First-principles data

1. monoclinic Sc2CaTe4 (space group P2/m), electron carriers: HSE06 + SOC S at carrier concentration 1e+18 cm⁻³ and T = 600 K -528 μV K⁻¹, S at carrier concentration 1e+19 cm⁻³ and T = 600 K -363 μV K⁻¹, S at carrier concentration 1e+20 cm⁻³ and T = 600 K -188 μV K⁻¹, S at carrier concentration 1e+21 cm⁻³ and T = 600 K -70 μV K⁻¹
2. orthorhombic MgBaF4 (space group Cmcm), hole-type charge carriers: HSE06 + SOC (remark: The holes are so heavy that they may hop rather than move in bands, which the calculation assumes) S at carrier concentration 1e+18 cm⁻³ and T = 600 K 882 μV K⁻¹, S at carrier concentration 1e+19 cm⁻³ and T = 600 K 684 μV K⁻¹, S at carrier concentration 1e+20 cm⁻³ and T = 600 K 486 μV K⁻¹, S at carrier concentration 1e+21 cm⁻³ and T = 600 K 292 μV K⁻¹
3. 2H-MoSe2, hole-type charge carriers: r2SCAN + SOC (remark: The undoped crystal's own electrons and holes change the coefficient by 10 μV/K or more up to 10¹⁸ per cm³ at 900 K, and the second set's often at heavier doping and lower temperature too. Those values hang on the gap, and on giving electrons and holes the same relaxation time. r2SCAN usually makes a gap too narrow. HSE06 gives these bands a gap of 1.37 eV) S at carrier concentration 1e+18 cm⁻³ and T = 600 K 579 μV K⁻¹, S at carrier concentration 1e+19 cm⁻³ and T = 600 K 382 μV K⁻¹, S at carrier concentration 1e+20 cm⁻³ and T = 600 K 197 μV K⁻¹, S at carrier concentration 1e+21 cm⁻³ and T = 600 K 83 μV K⁻¹
4. rhombohedral CrLa6O12 (space group R-3), electron carriers: r2SCAN + SOC (remark: The undoped crystal's own electrons and holes change the coefficient by 10 μV/K or more up to 10¹⁸ per cm³ at 600 K and up to 10²⁰ at 900 K, and the second set's often at heavier doping and lower temperature too. Those values, of which some even have their sign reversed, hang on the gap, and on giving electrons and holes the same relaxation time. r2SCAN usually makes a gap too narrow. HSE06 gives these bands a gap of 2.03 eV; The electrons are so heavy that they may hop rather than move in bands, which the calculation assumes) S at carrier concentration 1e+18 cm⁻³ and T = 600 K -784 μV K⁻¹, S at carrier concentration 1e+19 cm⁻³ and T = 600 K -617 μV K⁻¹, S at carrier concentration 1e+20 cm⁻³ and T = 600 K -419 μV K⁻¹, S at carrier concentration 1e+21 cm⁻³ and T = 600 K -218 μV K⁻¹
5. rhombohedral CuSiAsS (space group R3m), electron carriers: r2SCAN + SOC (remark: The undoped crystal's own electrons and holes change the coefficient by 10 μV/K or more up to 10¹⁹ per cm³ at 600 K and up to 10¹⁹ at 900 K, and the second set's often at heavier doping and lower temperature too. Those values hang on the gap, and on giving electrons and holes the same relaxation time. r2SCAN usually makes a gap too narrow. HSE06 gives these bands a gap of 0.99 eV) S at carrier concentration 1e+18 cm⁻³ and T = 600 K -270 μV K⁻¹, S at carrier concentration 1e+19 cm⁻³ and T = 600 K -364 μV K⁻¹, S at carrier concentration 1e+20 cm⁻³ and T = 600 K -202 μV K⁻¹, S at carrier concentration 1e+21 cm⁻³ and T = 600 K -86 μV K⁻¹
6. MgInGaSe4 (space group I-4), electrons: r2SCAN + SOC S at carrier concentration 1e+18 cm⁻³ and T = 600 K -388 μV K⁻¹, S at carrier concentration 1e+19 cm⁻³ and T = 600 K -200 μV K⁻¹, S at carrier concentration 1e+20 cm⁻³ and T = 600 K -66 μV K⁻¹
7. monoclinic TiDyO3Cl (space group C2/m), hole-type charge carriers: r2SCAN + SOC S at carrier concentration 1e+18 cm⁻³ and T = 600 K 801 μV K⁻¹, S at carrier concentration 1e+19 cm⁻³ and T = 600 K 602 μV K⁻¹, S at carrier concentration 1e+20 cm⁻³ and T = 600 K 404 μV K⁻¹, S at carrier concentration 1e+21 cm⁻³ and T = 600 K 206 μV K⁻¹
8. monoclinic Pd4Hf3As4 (space group Pm), hole-type charge carriers: r2SCAN + SOC (remark: The undoped crystal's own electrons and holes change the coefficient by 10 μV/K or more up to 10²⁰ per cm³ at 300 K, up to 10²⁰ at 600 K and up to 10²¹ at 900 K, and the second set's often at heavier doping and lower temperature too. Those values, of which some even have their sign reversed, hang on the overlap, and on giving electrons and holes the same relaxation time. r2SCAN can close a real gap. HSE06 gives these bands no gap) S at carrier concentration 1e+18 cm⁻³ and T = 600 K 1 μV K⁻¹, S at carrier concentration 1e+19 cm⁻³ and T = 600 K 2 μV K⁻¹, S at carrier concentration 1e+20 cm⁻³ and T = 600 K 13 μV K⁻¹, S at carrier concentration 1e+21 cm⁻³ and T = 600 K 44 μV K⁻¹
9. triclinic Na2Cd3P4O14 (space group P-1), hole-type charge carriers: r2SCAN + SOC (remark: The holes are so heavy that they may hop rather than move in bands, which the calculation assumes) S at carrier concentration 1e+18 cm⁻³ and T = 600 K 786 μV K⁻¹, S at carrier concentration 1e+19 cm⁻³ and T = 600 K 588 μV K⁻¹, S at carrier concentration 1e+20 cm⁻³ and T = 600 K 390 μV K⁻¹, S at carrier concentration 1e+21 cm⁻³ and T = 600 K 194 μV K⁻¹
10. trigonal VSrAsO6 (space group P-31c), hole-type charge carriers: HSE06 + SOC (remark: The holes are so heavy that they may hop rather than move in bands, which the calculation assumes) S at carrier concentration 1e+18 cm⁻³ and T = 600 K 858 μV K⁻¹, S at carrier concentration 1e+19 cm⁻³ and T = 600 K 660 μV K⁻¹, S at carrier concentration 1e+20 cm⁻³ and T = 600 K 462 μV K⁻¹, S at carrier concentration 1e+21 cm⁻³ and T = 600 K 265 μV K⁻¹
11. orthorhombic TiCa2O4 (space group Fddd), hole-type charge carriers: r2SCAN + SOC S at carrier concentration 1e+18 cm⁻³ and T = 600 K 794 μV K⁻¹, S at carrier concentration 1e+19 cm⁻³ and T = 600 K 596 μV K⁻¹, S at carrier concentration 1e+20 cm⁻³ and T = 600 K 398 μV K⁻¹, S at carrier concentration 1e+21 cm⁻³ and T = 600 K 202 μV K⁻¹
12. NZP-type SrTi4P6O24, electron carriers: HSE06 + SOC (remark: The electrons are so heavy that they may hop rather than move in bands, which the calculation assumes) S at carrier concentration 1e+18 cm⁻³ and T = 600 K -853 μV K⁻¹, S at carrier concentration 1e+19 cm⁻³ and T = 600 K -654 μV K⁻¹, S at carrier concentration 1e+20 cm⁻³ and T = 600 K -456 μV K⁻¹, S at carrier concentration 1e+21 cm⁻³ and T = 600 K -258 μV K⁻¹
13. cubic Ga2In6PdO8 (space group Fm-3m), hole-type charge carriers: r2SCAN + SOC (remark: The undoped crystal's own electrons and holes change the coefficient by 10 μV/K or more up to 10¹⁸ per cm³ at 900 K, and the second set's often at heavier doping and lower temperature too. Those values hang on the gap, and on giving electrons and holes the same relaxation time. r2SCAN usually makes a gap too narrow. HSE06 gives these bands a gap of 1.86 eV; The holes are so heavy that they may hop rather than move in bands, which the calculation assumes) S at carrier concentration 1e+18 cm⁻³ and T = 600 K 887 μV K⁻¹, S at carrier concentration 1e+19 cm⁻³ and T = 600 K 689 μV K⁻¹, S at carrier concentration 1e+20 cm⁻³ and T = 600 K 490 μV K⁻¹, S at carrier concentration 1e+21 cm⁻³ and T = 600 K 289 μV K⁻¹
14. BaPt2P3 (space group P21/c), holes: r2SCAN + SOC (remark: The undoped crystal's own electrons and holes change the coefficient by 10 μV/K or more up to 10¹⁸ per cm³ at 300 K, up to 10²⁰ at 600 K and up to 10²⁰ at 900 K, and the second set's often at heavier doping and lower temperature too. Those values hang on the gap, and on giving electrons and holes the same relaxation time. r2SCAN usually makes a gap too narrow. HSE06 gives these bands a gap of 0.46 eV) S at carrier concentration 1e+18 cm⁻³ and T = 600 K 43 μV K⁻¹, S at carrier concentration 1e+19 cm⁻³ and T = 600 K 122 μV K⁻¹, S at carrier concentration 1e+20 cm⁻³ and T = 600 K 214 μV K⁻¹, S at carrier concentration 1e+21 cm⁻³ and T = 600 K 91 μV K⁻¹
15. MgMoTeO6 (space group P21212), electrons: HSE06 + SOC S at carrier concentration 1e+18 cm⁻³ and T = 600 K -735 μV K⁻¹, S at carrier concentration 1e+19 cm⁻³ and T = 600 K -536 μV K⁻¹, S at carrier concentration 1e+20 cm⁻³ and T = 600 K -339 μV K⁻¹, S at carrier concentration 1e+21 cm⁻³ and T = 600 K -155 μV K⁻¹
16. cubic V2HfO7 (space group Pa-3), hole-type charge carriers: HSE06 + SOC (remark: The holes are so heavy that they may hop rather than move in bands, which the calculation assumes) S at carrier concentration 1e+18 cm⁻³ and T = 600 K 807 μV K⁻¹, S at carrier concentration 1e+19 cm⁻³ and T = 600 K 608 μV K⁻¹, S at carrier concentration 1e+20 cm⁻³ and T = 600 K 410 μV K⁻¹, S at carrier concentration 1e+21 cm⁻³ and T = 600 K 207 μV K⁻¹
17. B1 LaP, hole-type charge carriers: r2SCAN + SOC (remark: The undoped crystal's own electrons and holes change the coefficient by 10 μV/K or more up to 10¹⁹ per cm³ at 300 K, up to 10²⁰ at 600 K and up to 10²⁰ at 900 K, and the second set's often at heavier doping and lower temperature too. Those values, of which some even have their sign reversed, hang on the gap, and on giving electrons and holes the same relaxation time. r2SCAN usually makes a gap too narrow. HSE06 gives these bands a gap of 0.07 eV) S at carrier concentration 1e+18 cm⁻³ and T = 600 K -62 μV K⁻¹, S at carrier concentration 1e+19 cm⁻³ and T = 600 K -23 μV K⁻¹, S at carrier concentration 1e+20 cm⁻³ and T = 600 K 183 μV K⁻¹, S at carrier concentration 1e+21 cm⁻³ and T = 600 K 120 μV K⁻¹
18. cubic Sn2Ag3Ge3P6 (space group I-43m), electron carriers: HSE06 + SOC S at carrier concentration 1e+18 cm⁻³ and T = 600 K -275 μV K⁻¹, S at carrier concentration 1e+19 cm⁻³ and T = 600 K -350 μV K⁻¹, S at carrier concentration 1e+20 cm⁻³ and T = 600 K -182 μV K⁻¹, S at carrier concentration 1e+21 cm⁻³ and T = 600 K -70 μV K⁻¹
19. Ba2InSbS5 (space group Cmc21), electrons: r2SCAN + SOC S at carrier concentration 1e+18 cm⁻³ and T = 600 K -637 μV K⁻¹, S at carrier concentration 1e+19 cm⁻³ and T = 600 K -439 μV K⁻¹, S at carrier concentration 1e+20 cm⁻³ and T = 600 K -245 μV K⁻¹, S at carrier concentration 1e+21 cm⁻³ and T = 600 K -71 μV K⁻¹
20. orthorhombic VNa3OS3 (space group Cmc2_1), hole-type charge carriers: r2SCAN + SOC S at carrier concentration 1e+18 cm⁻³ and T = 600 K 739 μV K⁻¹, S at carrier concentration 1e+19 cm⁻³ and T = 600 K 541 μV K⁻¹, S at carrier concentration 1e+20 cm⁻³ and T = 600 K 344 μV K⁻¹, S at carrier concentration 1e+21 cm⁻³ and T = 600 K 157 μV K⁻¹
21. cubic Sc2SrO4 (space group Fd-3m), electron carriers: HSE06 + SOC S at carrier concentration 1e+18 cm⁻³ and T = 600 K -624 μV K⁻¹, S at carrier concentration 1e+19 cm⁻³ and T = 600 K -426 μV K⁻¹, S at carrier concentration 1e+20 cm⁻³ and T = 600 K -235 μV K⁻¹, S at carrier concentration 1e+21 cm⁻³ and T = 600 K -85 μV K⁻¹
22. monoclinic MoK2O2S2 (space group C2/c), electron carriers: HSE06 + SOC S at carrier concentration 1e+18 cm⁻³ and T = 600 K -678 μV K⁻¹, S at carrier concentration 1e+19 cm⁻³ and T = 600 K -480 μV K⁻¹, S at carrier concentration 1e+20 cm⁻³ and T = 600 K -281 μV K⁻¹, S at carrier concentration 1e+21 cm⁻³ and T = 600 K -89 μV K⁻¹
23. tetragonal Mo4BiAgO14 (space group I4), electron carriers: r2SCAN + SOC S at carrier concentration 1e+18 cm⁻³ and T = 600 K -713 μV K⁻¹, S at carrier concentration 1e+19 cm⁻³ and T = 600 K -514 μV K⁻¹, S at carrier concentration 1e+20 cm⁻³ and T = 600 K -316 μV K⁻¹, S at carrier concentration 1e+21 cm⁻³ and T = 600 K -122 μV K⁻¹
24. orthorhombic Ba2PO3N (space group Pnma), electron carriers: HSE06 + SOC S at carrier concentration 1e+18 cm⁻³ and T = 600 K -689 μV K⁻¹, S at carrier concentration 1e+19 cm⁻³ and T = 600 K -491 μV K⁻¹, S at carrier concentration 1e+20 cm⁻³ and T = 600 K -295 μV K⁻¹, S at carrier concentration 1e+21 cm⁻³ and T = 600 K -115 μV K⁻¹
25. monoclinic ScBiO4 (space group P2/c), electron carriers: r2SCAN + SOC S at carrier concentration 1e+18 cm⁻³ and T = 600 K -505 μV K⁻¹, S at carrier concentration 1e+19 cm⁻³ and T = 600 K -311 μV K⁻¹, S at carrier concentration 1e+20 cm⁻³ and T = 600 K -156 μV K⁻¹, S at carrier concentration 1e+21 cm⁻³ and T = 600 K -70 μV K⁻¹
26. CdC7H2O6·3H2O (space group P1), electrons: r2SCAN + SOC (remark: The electrons are so heavy that they may hop rather than move in bands, which the calculation assumes) S at carrier concentration 1e+18 cm⁻³ and T = 600 K -773 μV K⁻¹, S at carrier concentration 1e+19 cm⁻³ and T = 600 K -575 μV K⁻¹, S at carrier concentration 1e+20 cm⁻³ and T = 600 K -376 μV K⁻¹, S at carrier concentration 1e+21 cm⁻³ and T = 600 K -176 μV K⁻¹
27. K2Pb2Ge2O7 (space group P-3), electrons: HSE06 + SOC S at carrier concentration 1e+18 cm⁻³ and T = 600 K -587 μV K⁻¹, S at carrier concentration 1e+19 cm⁻³ and T = 600 K -390 μV K⁻¹, S at carrier concentration 1e+20 cm⁻³ and T = 600 K -203 μV K⁻¹, S at carrier concentration 1e+21 cm⁻³ and T = 600 K -79 μV K⁻¹
28. monoclinic Pd4TiZr2As4 (space group Pm), electron carriers: r2SCAN + SOC (remark: The undoped crystal's own electrons and holes change the coefficient by 10 μV/K or more up to 10²¹ per cm³ at 300 K, up to 10²¹ at 600 K and up to 10²¹ at 900 K, and the second set's often at heavier doping and lower temperature too. Those values, of which some even have their sign reversed, hang on the overlap, and on giving electrons and holes the same relaxation time. r2SCAN can close a real gap. HSE06 gives these bands no gap) S at carrier concentration 1e+18 cm⁻³ and T = 600 K 1 μV K⁻¹, S at carrier concentration 1e+19 cm⁻³ and T = 600 K 1 μV K⁻¹, S at carrier concentration 1e+20 cm⁻³ and T = 600 K -3 μV K⁻¹, S at carrier concentration 1e+21 cm⁻³ and T = 600 K -26 μV K⁻¹
29. orthorhombic LiRb2PO4 (space group Cmc2_1), electron carriers: r2SCAN + SOC S at carrier concentration 1e+18 cm⁻³ and T = 600 K -485 μV K⁻¹, S at carrier concentration 1e+19 cm⁻³ and T = 600 K -290 μV K⁻¹, S at carrier concentration 1e+20 cm⁻³ and T = 600 K -118 μV K⁻¹
30. tetragonal MoZnSr2O6, electron carriers: HSE06 + SOC S at carrier concentration 1e+18 cm⁻³ and T = 600 K -756 μV K⁻¹, S at carrier concentration 1e+19 cm⁻³ and T = 600 K -558 μV K⁻¹, S at carrier concentration 1e+20 cm⁻³ and T = 600 K -361 μV K⁻¹, S at carrier concentration 1e+21 cm⁻³ and T = 600 K -178 μV K⁻¹
31. monoclinic Pb2Te3 (space group C2/c), electron carriers: HSE06 + SOC S at carrier concentration 1e+18 cm⁻³ and T = 600 K -244 μV K⁻¹, S at carrier concentration 1e+19 cm⁻³ and T = 600 K -338 μV K⁻¹, S at carrier concentration 1e+20 cm⁻³ and T = 600 K -168 μV K⁻¹, S at carrier concentration 1e+21 cm⁻³ and T = 600 K -59 μV K⁻¹
32. tetragonal AlRbF4 (space group P4/mbm), hole-type charge carriers: r2SCAN + SOC (remark: The holes are so heavy that they may hop rather than move in bands, which the calculation assumes) S at carrier concentration 1e+18 cm⁻³ and T = 600 K 870 μV K⁻¹, S at carrier concentration 1e+19 cm⁻³ and T = 600 K 671 μV K⁻¹, S at carrier concentration 1e+20 cm⁻³ and T = 600 K 473 μV K⁻¹, S at carrier concentration 1e+21 cm⁻³ and T = 600 K 276 μV K⁻¹